First-principles data

- ordered GaTe0.5Se0.5 [P3m1, trigonal]: SevenNet-0+D3(BJ) (machine-learned potential) volume 27.2 Å³ per atom